formula, symmetry, functional, result
In2Te3S2, Cmc2_1, r2SCAN+rVV10, density 5.16 g/cm³; energy above competing phases 52 meV/atom; cohesive energy 3.13 eV/atom
Rb2KH2(BH4), P3m1, r2SCAN+rVV10, density 2.09 g/cm³; energy above competing phases 26 meV/atom; cohesive energy 2.66 eV/atom
Hf2AlN MAX phase, -, r2SCAN, density 10.57 g/cm³; energy above competing phases 34 meV/atom; cohesive energy 6.45 eV/atom; states at Fermi level 0.32 per eV per atom
CsLaHg4, P6/mmm, r2SCAN, density 8.90 g/cm³; energy above competing phases 8 meV/atom; cohesive energy 1.51 eV/atom; states at Fermi level 0.63 per eV per atom
YRh6B4, P-6m2, r2SCAN, density 9.51 g/cm³; energy above competing phases 219 meV/atom; cohesive energy 6.00 eV/atom; states at Fermi level 0.35 per eV per atom
lithium nitridoferrate(II) (Li4FeN2), C2/m, r2SCAN, density 2.57 g/cm³; cohesive energy 3.26 eV/atom
CaNiIn2, Cmcm, r2SCAN, density 6.40 g/cm³; energy above competing phases 2 meV/atom; cohesive energy 3.33 eV/atom; states at Fermi level 0.46 per eV per atom
Ni3HgSnS2, R-3m, r2SCAN, density 8.06 g/cm³; cohesive energy 3.71 eV/atom; states at Fermi level 0.301 per eV per atom